DFT results

formula & space group & system & method & remark & result \\
\hline
Ba1 Cl1 N3 & P2_1/m & - & DD-PBE0 & - & calculated largest gap near E_F 6.789 eV; calculated electronic gap between occupied and empty levels 6.789 eV \\
Au5 Cu6 Ni1 & Cmmm & neutral missing gold atom (site 1 of 3), 36 atoms per supercell, pure elements as reference & DFT-PBEsol & - & formation energy 1.19 eV \\
δ-Ni5Ga3 & - & lead atom occupying a gallium lattice site (next to 4 Ga and 8 Ni), 1 of 12 replaced & BEEF-vdW & - & DOS within ~0.4 eV of E_F 0.493 states/eV per atom \\
B2 O6 Pb1 Sr1 & R-3 & neutral missing strontium atom, 40-atom simulation cell & r2SCAN+rVV10 & - & total spin moment per cell 2 Bohr magnetons; maximum local spin moment 0.139 Bohr magnetons \\
α-NbO2 & I41/a & neutral O vacancy (site 3 of 4), 48-atom cell, O-rich & DFT-PBEsol & - & formation energy 5.85 eV \\
Ca1 Ru4 Sn6 & I-42m & - & r2SCAN+SOC & - & volume 21.2 Å3/atom \\
(010) Pb4 S3 Se2 Sn1 surface & Cm & 4.2 Å thin film & vdW-DF-cx & doubtful: it includes the strain energy of another functional's geometry & surface formation energy 0.40 J/m2 \\
S3 Se1 Sn1 Zr1 & Cm & two-dimensional crystal, 2L & rev-vdW-DF2 & doubtful: the smearing may have much effect on the result & ionization potential 6.36 eV \\
B3 Ba4 N6 Na1 & Im-3m & neutral nitrogen self-interstitial, 28-atom simulation cell & DFT (r2SCAN) & - & total spin moment per cell 1 Bohr magnetons; maximum local spin moment 0.290 Bohr magnetons \\
Au1 Cu1 F6 & R-3 & - & N12 & doubtful: it includes the strain energy of another functional's geometry & heat of formation -1.20 eV per atom \\
NiCuZnAl & P4mm & neutral Cu-on-Zn antisite, 32-atom cell & BLYP & - & DOS within ~0.4 eV of E_F 0.344 states/eV per atom \\
Ge2 Pd6 S1 & P31m & neutral missing germanium atom, 27 atoms per supercell, pure elements as reference & DFT-PBEsol & - & formation energy 1.91 eV \\
SnSi3S4Te4 & P1 & - & rev-vdW-DF2 & - & heat of formation -0.31 eV per atom \\
Sr2AlBiO6 & P21/c & Sn substituting for Al, 1 in 4 & WC & doubtful: it includes the strain energy of another functional's geometry & ΔE_sub 3.28 eV \\
Ge5 Si6 Sn3 & P1 & antimony atom occupying a tin lattice site (next to 1 Ge, 1 Si and 2 Sn), 1 of 6 replaced & DFT (r2SCAN) & - & unit-cell parameter a 4.066 Å; unit-cell parameter b 7.055 Å; lattice parameter c 12.16 Å; average of the 4 shortest interatomic distances from the doping site 2.700 Å; lattice volume change on a per-atom basis 0.075 % \\
(110) Np1 O2 surface & Fm-3m & 9.4 Å thin film & hybrid DFT (HSE06) & doubtful: it includes the strain energy of another functional's geometry & surface formation energy 1.24 J/m2 \\
(110) C4 Hf1 N1 Zr4 surface & I4/mmm & 9.3 Å thin film & r2SCAN+D3(BJ)+SOC & doubtful: it includes the strain energy of another functional's geometry & surface formation energy 2.00 J/m2 \\
TaNi2Te2 & Pnma & - & r2SCAN+D3(BJ) & - & DOS within ~0.4 eV of E_F 0.466 states/eV per atom \\
LaRhNiGa2 & P4/nmm & (100) surface, 6.4 Å film & HISS & doubtful: it includes the strain energy of another functional's geometry & surface formation energy 1.44 J/m2 \\
LaZn2Al2 & I4/mmm & Hg substituting for Al, 1 in 10 & PET-OMat-S (machine-learned potential) & - & ΔE_sub 0.44 eV \\
Mg1 Sn1 Zr1 & - & (001) thin film, ≈8-Å-thick layer, indices in the ordered crystal's lattice basis & DFT (r2SCAN) & - & electron work function 4.20 eV \\
(11-20) Pb4 Se1 Sn1 Te4 surface & R-3m & 6.7 Å thin film & SOGGA & - & electron work function 4.14 eV \\
A15 V3Ge & - & molybdenum atom occupying a vanadium lattice site, 8.33% Mo doping & optPBE-vdW & - & DOS within ~0.4 eV of E_F 1.217 states/eV per atom \\
(010) Pd1 Ta2 surface & Fmmm & 12.8 Å thin film & optB88-vdW & doubtful: it includes the strain energy of another functional's geometry & surface formation energy 2.48 J/m2 \\